{"formula": "Gd2Ti2O7 pyrochlore", "case": "Hf_Gd, 1-in-8 replacement", "xc": "DFT-r2SCAN", "net spin magnetization integrated over the cell [μB]": 50, "largest local magnetic moment (spin contribution) [μB]": 6.914}
{"formula": "YScPd", "sg": "Pnma", "case": "Co substituting for Pd, 1 in 8", "xc": "HISS", "electronic DOS in a window of about ±0.4 eV centered on the Fermi energy [states/eV per atom]": 0.781}
{"formula": "orthorhombic HfTa3C4", "sg": "Cmmm", "case": "neutral Va_C (next to 1 Hf and 5 Ta), 32-atom simulation cell", "xc": "DFT-PBEsol", "electronic DOS in a window of about ±0.4 eV centered on the Fermi energy [states/eV per atom]": 0.279}
{"formula": "WMo3Se8", "sg": "Imm2", "case": "neutral Se vacancy (site 2 of 4), 24-atom cell, from the pure elements", "xc": "MACE-MPA-0 (machine-learned potential)", "remark": "doubtful: it includes the strain energy of another functional's geometry", "formation enthalpy [eV]": 2.38}
{"formula": "orthorhombic KCd2F5", "sg": "Immm", "xc": "DFT-HSE06", "theoretical width of the largest electronic gap close to EF [eV]": 5.446, "theoretical HOMO-LUMO energy gap ΔEHL [eV]": 5.446}
{"formula": "rhombohedral AuBi2Sb(10-10) slab", "sg": "R-3m", "case": "t_film = 7.4 Å", "xc": "DFT-HSE06", "electronic DOS in a window of about ±0.2 eV centered on the Fermi energy [states/eV per atom]": 0.224}
{"formula": "monoclinic Te3Se4", "sg": "C2/m", "case": "neutral Va_Se (3-fold site), supercell of 35 atoms, under tellurium-rich conditions", "xc": "rev-vdW-DF2", "remark": "doubtful: it includes the strain energy of another functional's geometry", "formation enthalpy [eV]": 1.36}
{"formula": "tetragonal K3Rb2AuO2Te", "sg": "P-4m2", "xc": "DFT-r2SCAN", "bulk modulus B [GPa]": 24}
{"formula": "rhombohedral Mg2RuFeO6", "sg": "R3", "xc": "DFT-r2SCAN", "largest local magnetic moment (spin contribution) [μB]": 3.992}
{"formula": "trigonal SiC", "sg": "P3m1", "case": "O_C (site 1 of 5), 1-in-35 replacement", "xc": "DFT-PBEsol", "remark": "doubtful", "theoretical HOMO-LUMO energy gap ΔEHL [eV]": 0.202}
{"formula": "cubic BaSrCoWO6", "sg": "F-43m", "case": "neutral O_i, vs. pure elements, 40 atoms/cell", "xc": "DFT-r2SCAN", "remark": "not the ground state; doubtful: the cells may be in different spin or electronic states, so their differences needn't come from the stated change", "formation enthalpy [eV]": 0.60}
{"formula": "rhombohedral Hf3Ti3VN7", "sg": "R3m", "xc": "DFT-r2SCAN", "electronic DOS in a window of about ±0.4 eV centered on the Fermi energy [states/eV per atom]": 0.429}
{"formula": "monoclinic BiInTe3", "sg": "P2_1/m", "case": "2D slab, 1L nanosheet", "xc": "HSE06+D3", "theoretical smallest valence-to-conduction band gap at the same k-point [eV]": 1.265}
{"formula": "rhombohedral PbAl2ZrO6", "sg": "R3", "case": "neutral Zr_Pb, 70-atom simulation cell", "xc": "DD-r2SCANH", "theoretical width of the largest electronic gap close to EF [eV]": 3.708, "net spin magnetization integrated over the cell [μB]": 2, "largest local magnetic moment (spin contribution) [μB]": 0.836}
{"formula": "trigonal Mg7In2(11-20) slab", "sg": "P-31m", "case": "t_film = 5.5 Å", "xc": "DFT-PBEsol", "theoretical band gap Eg [eV]": 0.00}
{"formula": "tetragonal Ti2TaFe(110) slab", "sg": "P4/mmm", "case": "t_film = 12.6 Å", "xc": "PET-OMat-S (machine-learned potential)", "surface energy [J m-2]": 1.97}
{"formula": "Sc7Hf2", "sg": "P-31m", "case": "Y substituting for Sc (next to 2 Hf and 10 Sc), 4.76% Y", "xc": "DFT-r2SCAN", "cell parameter a [Å]": 5.620, "c lattice constant [Å]": 8.041, "average distance from the dopant site to its 12 nearest neighbors [Å]": 3.308, "change in average atomic volume [%]": 1.079}
{"formula": "rhombohedral ordered Hg0.4Zn0.6Se0.8Te0.2", "sg": "R3m", "xc": "DFT-r2SCAN", "cell parameter a [Å]": 4.208, "c lattice constant [Å]": 51.93}
{"formula": "monoclinic ordered CsK0.5Rb0.5TeSe2", "sg": "Cm", "xc": "DFT (LDA)", "remark": "doubtful: it includes the strain energy of another functional's geometry", "formation energy per atom [eV per atom]": -0.82}
{"formula": "monoclinic In3PAs2", "sg": "Cm", "case": "neutral In_i, 36-atom simulation cell", "xc": "DFT-r2SCAN", "greatest distance moved by any host atom [Å]": 0.224}
{"formula": "cubic CsK2Sb(110) slab", "case": "t_film = 12.1 Å", "xc": "DFT-HSE06", "theoretical smallest valence-to-conduction band gap at the same k-point [eV]": 0.888, "measured": "CsK2Sb (cubic, AlCu2Mn type, Fm-3m): band gap 1.0 eV (p-type)"}
{"formula": "hexagonal Zr3Ta2Ge3", "sg": "P6_3/mcm", "case": "neutral Va_Ta, vs. pure elements, 32 atoms/cell", "xc": "DFT-HSE06", "remark": "doubtful: it includes the strain energy of another functional's geometry", "formation enthalpy [eV]": 2.05}
{"formula": "monoclinic Pd8Au2Te(100) slab", "sg": "C2/m", "case": "t_film = 20.6 Å", "xc": "r2SCAN+SOC", "remark": "doubtful: it includes the strain energy of another functional's geometry", "surface energy [J m-2]": 1.63}
{"formula": "Au4In2Sb", "sg": "R-3m", "case": "(11-20) surface, 9.0 Å film", "xc": "HSE12", "electronic DOS in a window of about ±0.2 eV centered on the Fermi energy [states/eV per atom]": 0.235}